| formula | space group | case | functional | density of states within about 0.4 eV of the Fermi level [states/eV per atom] |
|---|---|---|---|---|
| Al$_2$Hf$_6$Pt | P$\bar{6}$2m | - | HSE06 | 0.590 |
| InPt$_4$Sr$_2$Zn$_3$ | P$\bar{4}$m2 | neutral antisite indium on the strontium sublattice, 30-atom cell | HISS | 0.274 |
| rock-salt CTa | Fm$\bar{3}$m | substitutional iridium on the tantalum site, 1 in 16 | PBEsol | 0.353 |
| CuSnZr | P31m | neutral tin vacancy (6-fold site), 27-atom cell | HSE06 | 0.381 |